| compound | case | theory | remark | result |
|---|---|---|---|---|
| N dangling bond bonded to three Ga, close to the interface of Si3N4 on polar GaN faces | 0.8 Å into the GaN from interface 2, the N face, (000-1), of GaN against Si3N4, total charge 0, reaction: N• + H2 → N-H + H | RPBE | one path at one site in one model; the released atom ends up bonded, not free; the start is hardly a minimum; the reactants have a lower arrangement; not checked against measurements | initial-state energy relative to the isolated neutral dangling bond and gas-phase H2 0.78 eV |
| O-precovered Ru(0001) (7.9 O per nm²) with adsorbed H2 | cell cross-section 1.02 nm^2 | rev-vdW-DF2 | - | shortest H-Ru distance (adsorbate H, surface Ru) 1.82 Å; H–H bond length in the adsorbate 0.85 Å |
| sinoite (disilicon dinitride oxide) | vacancy–F defect pair (VN–FO), spin-1/2 center with charge +1 and roughly C1 symmetry | DFT-HSE06 | this charge is never the stable one | combined contribution of all fluorine atoms to the net spin magnetisation 0.02 electrons; combined contribution of all nitrogen atoms to the net spin magnetisation 0.19 electrons; combined contribution of all oxygen atoms to the net spin magnetisation 0.08 electrons; combined contribution of all silicon atoms to the net spin magnetisation 0.71 electrons |
| dissociative ionization of gas-phase CFBr by electron impact to give CF⁺ + Br + 2e⁻ | - | PBE0-D3(BJ)//ωB97X-D3(BJ) | - | 0 K thermochemical threshold energy 12.15 eV |